First-principles data

In3AlAs4 (space group P-43m), B on As's site, an ordered alloy, in the growth that favours it most, with chemical potentials relative to the elements of -0.12 eV for B and -0.72 eV for As | r²SCAN+rVV10 with HSE06 band edges (remark: not checked against measurements) | formation energy (charge -1, Fermi level at VBM): 3.39 eV | formation energy (charge -2, Fermi level at VBM): 3.87 eV | formation energy (EF = Eg/2): 2.84 eV
2H-MoSe2, interstitial N atom (N_i), best-case growth conditions for incorporation, μ_N = -1.03 eV with the elemental standard state as zero | r²SCAN+rVV10 with HSE06 band edges (remark: not converged with the cell's size; a lower state may be missing; not checked against measurements) | formation energy (charge +1, Fermi level at VBM): 3.34 eV
zinc-blende AlP (space group F-43m), interstitial W, in the growth that favours it most, with chemical potentials relative to the elements of 0 eV for W | r²SCAN with HSE06 band edges (remark: a lower state may be missing; an unsure finite-size correction; not checked against measurements) | formation energy (charge +3, Fermi level at VBM): 1.79 eV
InAl7N8 (space group Cm), Hf on In's site, an ordered alloy, with chemical potentials relative to the elements of -4.1 eV for Hf and 0 eV for In | r²SCAN with HSE06 band edges (remark: not checked against measurements) | formation energy (charge +1, Fermi level at VBM): -1.73 eV | formation energy (charge -1, Fermi level at VBM): 8.15 eV | formation energy (EF = Eg/2): 0.53 eV
zinc-blende InAs (space group F-43m), Na on In's site, in the growth that favours it most, with chemical potentials relative to the elements of -0.94 eV for Na and -0.65 eV for In | r²SCAN+rVV10 with HSE06 band edges (remark: not checked against measurements) | formation energy (charge 0, Fermi level at VBM): 2.44 eV | formation energy (charge -1, Fermi level at VBM): 2.57 eV | formation energy (EF = Eg/2): 2.36 eV
Dy2O3 (space group Ia-3), Zr on Dy's site, on the 8a site with 6 O neighbours at a mean 2.28 Å, in the growth that favours it most, with chemical potentials relative to the elements of -0.18 eV for Zr and -1.01 eV for Dy | r²SCAN with HSE06 band edges + a polaron self-interaction correction (remark: the guest's 4f shell is frozen; not checked against measurements) | formation energy (charge 0, Fermi level at VBM): 0.15 eV
macedonite (TiPbO3), Ni dopant on a Pb site (Ni_Pb), under the most favourable growth conditions for the dopant, Δμ_Ni = 0 eV and Δμ_Pb = -0.26 eV relative to the elemental phases | r²SCAN with HSE06 band edges (remark: not checked against measurements) | formation energy (charge 0, Fermi level at VBM): 0.92 eV | formation energy (charge -1, Fermi level at VBM): 3.09 eV | formation energy (EF = Eg/2): 0.92 eV
3R-MoS2 (space group R3m), Sn on Mo's site, in the growth that favours it most, with chemical potentials relative to the elements of -0.52 eV for Sn and -1.93 eV for Mo | r²SCAN+rVV10 with HSE06 band edges (remark: the defect may not keep this charge in a larger cell; not checked against measurements) | formation energy (charge +2, Fermi level at VBM): 4.93 eV